First-principles data

V7Te10 (vanadium telluride) (C2/m); r2SCAN+rVV10; volume: 24.3 Å^3/atom
SrRh2Bi2 intermetallic (P4/nmm), (103) surface plane; r2SCAN+rVV10; specific surface energy: 0.91 J m-2
Y2Si3 (Cmcm), (131) surface; DFT (r2SCAN); work function Φ: 3.85 eV
Ca5Au2Sb (calcium gold antimonide) (I4/mcm); DFT (r2SCAN); magnetic moment: 0.05 μ_B/atom
Zr3Co4Si4 (zirconium cobalt silicide) (Immm); DFT (r2SCAN); K0: 176 GPa
BaTi2Al20 intermetallic (Fd-3m); DFT (r2SCAN); E_f: -0.17 eV per atom
Cd16S15 (cadmium sulfide) (I-43m); r2SCAN+rVV10; volume: 24.5 Å^3/atom
Na8Li2H(CH3)(CN2)4 (P-1); r2SCAN+rVV10; computed Eg: 4.10 eV